First-principles data

Calculations on TiV3In2Ge2 [P3m1] with DFT-r2SCAN yield a formation energy from the elements of 0.07 eV/atom.
With DFT-HSE06, we obtain for GdAgOSe [P4/nmm] a formation energy from the elements of -2.05 eV/atom.
Calculations on NbRu<sub>2</sub>Zn [Fm-3m, no. 225] with DFT-HSE06 yield a formation energy from the elements of -0.43 eV/atom.
With r2SCAN+D3(BJ), we obtain for Cd<sub>2</sub>TeCl<sub>2</sub> [P-3m1, no. 164] a formation energy from the elements of -0.92 eV/atom.
With MACE-MPA-0 (machine-learned potential), we obtain for BaSmPt4 [F-43m] a formation energy from the elements of -0.84 eV/atom.
Calculations on MgGaAlSe<sub>2</sub>TeS [P1, no. 1] with optB88-vdW (remark: doubtful: it includes the strain energy of another functional's geometry) yield a formation energy from the elements of -0.93 eV/atom.
With r2SCAN+rVV10, we obtain for nickel dioxide (NiO<sub>2</sub>) [P4<sub>2</sub>/mnm, no. 136] a formation energy from the elements of -0.82 eV/atom.
With DFT-r2SCAN, we obtain for AgAlSiTe<sub>2</sub>Se<sub>2</sub> [C2, no. 5] (C2 chemical order, 33% hetero-pairs) a formation energy from the elements of -0.43 eV/atom.
Calculations on TiNb3B4 [Pmm2] with DFT-r2SCAN yield a formation energy from the elements of -0.88 eV/atom.
With DFT (LDA), we obtain for WTi2Mo2C5 [R3m] (remark: doubtful: it includes the strain energy of another functional's geometry) a formation energy from the elements of -0.39 eV/atom.
With rev-vdW-DF2, we obtain for SbSe<sub>2</sub> [C2/m, no. 12] a formation energy from the elements of -0.22 eV/atom.
Calculations on YGeSi [Cmcm] with DFT-HSE06 yield a formation energy from the elements of -0.62 eV/atom.